crystal, symmetry, case, theory, remark, result
Os (osmium), "P6₃/mmc, hexagonal", "interstitial F diffusion, slowest axis, ∥ (001) plane", r2SCAN+rVV10 + harmonic transition-state theory on rescaled r2SCAN geometries and vibrations, "not checked against measurements; most of the impurity would be trapped at vacancies, so a measured diffusivity would be lower; reaching this path from the most stable site may cost more", "common logarithm of the diffusion constant in m² s⁻¹ at 100 °C -26.0; common logarithm of the diffusion constant in m² s⁻¹ at 400 °C -17.2; common logarithm of the diffusion constant in m² s⁻¹ at 800 °C -13.2; diffusion Ea (local Arrhenius slope, 400 °C) 1.46 eV; common logarithm of the diffusion frequency factor D₀ in m²/s at 400 °C -6.3"
HfZrO4, Pc, "N on O's site, on the O site with 2 Hf + 1 Zr neighbours at a mean 2.11 Å, net spin 1 μB at charge +2 and 0 μB at charge +1, in a metastable form at charge +1", DFT-r2SCAN, "such barriers missed their lab check, and real ones can be far lower", "classical electron trapping barrier from configuration-coordinate potential energy curves, defect charge +2 before capture 1.01 eV; electron capture barrier from Marcus theory (initial charge state +2) 0.81 eV"
interstitial O in amorphous In-Ga-Zn oxide (In:Ga:Zn = 10:1:1), -, "at a site where it rests at charge 0 as a peroxide ion, with O bonded to In at 2.17 Å, In at 2.21 Å, and O bonded to In at 2.16 Å, In at 2.24 Å, Fermi level at the conduction band minimum, against ½O2", DD-PBE0, "a learned potential made the glass; not checked against measurements, and a related check on crystals missed; one site in one model", ΔEf (charge -2) -0.59 eV
the reaction SiHCl3* → SiHCl2* + Cl* on Ru/Si-terminated CsCl-type RuSi(110) precovered with 2.1 tmm per nm², -, "0.97 nm² cell, tmm: trimethylenemethane", r2SCAN+rVV10//rev-vdW-DF2, not checked against measurements; it may split as it lands, reaction energy for separately adsorbed reactants and products -1.30 eV
dissociation of adsorbed H₂ into 2 H adatoms on Ru(10-15) at an acetylacetonate coverage of 2.4 nm⁻², -, "1.69 nm² cell, acac: acetylacetonate", rev-vdW-DF2, -, "dTS(H–H) of the breaking bond 1.09 Å; imaginary frequency of the transition state (magnitude, rigid slab) 610 cm⁻¹; net Bader charge of the adsorbate at the transition state -0.08 e; zero-point energy correction to the forward activation energy -0.07 eV"
zinc-blende GaAs, F-43m, "Sn on Ga's site next to a vacancy of As, charge +1, spin 1/2, about Cs symmetry, nucleus: As with 4 Ga at 2.44 to 2.50 Å, 2.5 Å from the atom with the most spin", r2SCAN on HSE06 geometries, this charge is never the stable one, CQ(⁷⁵As) 19.2 MHz; spin density integrated over the atom's Voronoi cell 0.050 electrons
"Si nitride Si-N scission by H₃PO₄ (Si(NH₂)₃-NH₂ cluster, aqueous phase)", -, "1 M etchant, 4 more waters treated explicitly, associative channel", PBE0-D3(BJ)/SMD//B3LYP-D4, "this method missed its lab check; in ωB97M-V/SMD it lies below a neighboring minimum, so is no barrier from that side", "relative Gibbs energy of the third transition state (hydrogen transfer, 25 °C, separated reactants = 0) -80.7 kJ mol⁻¹"
substitutional Sc on the Ta site 0.9 Å below the N-terminated ε-TaN(10-11) surface, -, -, RPBE on rescaled rev-vdW-DF2 geometries, the same calculation in rev-vdW-DF2 missed its lab check on pure metals, Sc-for-Ta substitution energy vs. solid scandium and tantalum -1.02 eV; energy of segregation from the corresponding site 3.3 Å deep to this site (negative if favorable) -0.65 eV